crystal & symmetry & case & method & result & lab value \\
\hline
GaBr2 & C2/m & - & r2SCAN+rVV10 & shear modulus (Hill average) 8.96 GPa; Young's modulus (Hill average) 22.56 GPa; energy relative to the Cm structure -46.51 meV/atom; Poisson's ratio (Hill average) 0.258 & - \\
rhombohedral ordered K0.5Na0.5Sr0.5Ca0.5Br3 & R3 & - & r2SCAN & formation energy -2.27 eV per atom & - \\
dimorphite (tetraarsenic trisulfide) & Pnma & -0.5% (001) biaxial strain & HSE06+D3 & longest distance from S to its first shell of neighbours 2.235 Å; strain normal to the (001) plane 0.846 % & - \\
cubic intermetallic Fe3Sn & Pm-3n & - & v2-sregTM & density of states within about 0.2 eV of the Fermi level 0.548 states/eV per atom; spin polarisation near the Fermi level -37.37 %; largest spin moment on one atom 2.649 μB & Fe3Sn (D0_19, P63/mmc): ordered moment = 2.27 μB (for Fe, 77 K) \\